Simulation summary

According to r²SCAN, AlNbO4 (space group Pbcn) has a directional harmonic mean hole mass ⟨1/m_h*⟩⁻¹ of 1.488 m₀.